Computed values

We ran HISS on an S vacancy near the interface of amorphous HfO2 on single-layer WS2 (distance 1.5 Å from interface 2 into the WS2 monolayer, site bonded to 3 W atoms) (remark: one site in one model; shallow levels aren't counted) and found that its charge state of lowest formation energy for EF at the WS2 monolayer VBM is 0.00 e and its equilibrium charge state (EF at the 1L-WS2 CBM) is -1 e.